DFT results

Task: estimate the r²SCAN result for rhombohedral Sr2PtSe (R-3m).
Answer: hole mass (harmonic mean over directions) 0.353 m_e

Task: estimate the TASK result for orthorhombic Ag2SnS2Te (Imm2) (remark: doubtful).
Answer: hole mass (harmonic mean over directions) 0.312 m_e

Task: estimate the r²SCAN+D3(BJ)-ATM result for Al4S4BrClI2 (P1).
Answer: hole mass (harmonic mean over directions) 0.732 m_e

Q: What does PBEsol give for SrAl2HfO6 (R3) (remark: doubtful)?
A: The hole mass (harmonic mean over directions) is 1.679 m_e.

Q: What does r²SCAN give for rhombohedral Sn2Bi2STe4 (R3m)?
A: The hole mass (harmonic mean over directions) is 0.299 m_e.

Q: What does r²SCAN give for rhombohedral Pb2CdSn2S5 (R-3m)?
A: The hole mass (harmonic mean over directions) is 0.220 m_e.

Q: What does r²SCAN+D3(BJ)-ATM give for monoclinic Cu2CdSiS2Te2 (C2)?
A: The hole mass (harmonic mean over directions) is 0.300 m_e.

Q: What does PBEsol+D3(BJ) give for triclinic In2AlGaS6 (P1) (remark: doubtful)?
A: The hole mass (harmonic mean over directions) is 0.553 m_e.

Q: What does optB86b-vdW give for orthorhombic MgHg2Te3 (Cmc21) (remark: doubtful: the gap is so narrow that the bands may be inverted)?
A: The hole mass (harmonic mean over directions) is 0.089 m_e.

Task: estimate the PBEsol result for rhombohedral Ga2Al3N5 (R3m).
Answer: hole mass (harmonic mean over directions) 0.619 m_e, shear modulus (Hill average) 112.8 GPa, Young's modulus (Hill average) 283.9 GPa, elastic constant C11 383.6 GPa and elastic constant C12 119.5 GPa

Q: What does r²SCAN give for monoclinic BaSr2Cd2O5 (C2/m) (remark: doubtful)?
A: The hole mass (harmonic mean over directions) is 1.574 m_e.

Task: estimate the r²SCAN result for trigonal LiLuSeTe (P3m1).
Answer: hole mass (harmonic mean over directions) 0.353 m_e